HISS run on wurtzite gallium(III) nitride, P at the N position next to a Ga monovacancy, spin magnetic moments of 1 and 0 μB in charge states -2 and -3, respectively (remark: the same atoms are lower as another defect; such barriers missed their lab check, and real ones can be far lower) finished: height of the crossing point above the initial-state minimum in the configuration coordinate diagram, electron capture at q = -2 = 0.04 eV, ΔEb for e⁻ capture (Marcus), initial charge state -2 = 0.05 eV
r2SCAN+rVV10 run on OH-terminated amorphous SiO2 (4.1 OH nm⁻²), band of the Si-O stretch of OH bonded to Si (mixed with the Si-O stretch of O bonded to Hf and Si; one mode per cell) at the reacting site before the step O-H* + (O)2HfCl2* → (O)3HfCl* + HCl (earlier: HfCl4 binds at O-H and loses Cl as HCl, then the grafted group loses Cl as HCl to another O-H), 1.5 nm² per periodic cell (remark: one small patch, and a learned potential made the glass) finished: average bond length for the stretching mode = 1.602 angstrom, bond-parallel Cartesian force constant k∥ between the two bonded atoms = 30.9 eV/Å², portion of the band attributable to the stated motion = 55 %
TASK run on a Si vacancy near the interface of SiO2 on relaxed Si0.75Ge0.25(001), 1.2 Å into the Si0.75Ge0.25 from interface 1, at a site bonded to 1 Ge + 1 O + 2 Si (remark: one site in one model; includes a wider rearrangement of the stack; the carrier is trapped on other atoms nearby; its rebonding leaves an atom further out short of a bond; the same calculation in HSE06 missed its lab check) finished: effective Hubbard correlation energy U of the defect at charge +1 = 1.73 eV
r²SCAN run on interstitial O near the interface of SiO2 on 4H-SiC(11-20), 7.4 Å into the 4H-SiC from interface 2, bonded to 1 C + 2 Si at charge +2, bonded to 4 Si at charge -2, Fermi level at the VBM of 4H-SiC, against O2 molecules (remark: one site in one model; its depth differs with its charge; not checked against measurements) finished: E_f (q = -2) = 5.16 eV